| compound | theory | Hirshfeld charge q(Al) in the first product [e] | length of the newly formed F–H bond in the second product [Å] | Mayer's bond order for the new fluorine-hydrogen bond in the second-listed product | Hirshfeld (stockholder) charge on the second product's F atom [e] |
|---|---|---|---|---|---|
| gas-phase abstraction Al(CH3CH(CH3)O)(CH3)2 + F → Al(CH3CH(CH3)O)(CH2)(CH3) + HF | ωB97X-D3(BJ) | 0.58 | 0.93 | 0.97 | -0.22 |